Calculated properties

We ran DFT (PBEsol) on ordered Ga$_{0.5}$Al$_{0.5}$P (Pmm2) and found that its static dielectric constant is 11.5.
We ran DFT (PBEsol) on Sc2O2Se (P-3m1) and found that its static dielectric constant is 19.3.
When rock-salt MgSe (Fm-3m) is calculated with DFT-LDA, the static dielectric constant is 16.9.
When CsRb5Au2Br4 (C2/m) (-0.5% biaxial strain in the (001) plane) is calculated with r2SCAN+D4, the static dielectric constant is 5.1.